ordered Au3Sn0.5Ge0.5 (Pmm2, no. 25)
functional: DFT-r2SCAN
volume: 18 Å³/atom

InGa4AlAs6 (P3m1), -1.5% uniaxial strain along [0001]
functional: GFN1-xTB (tight binding)
volume: 24 Å³/atom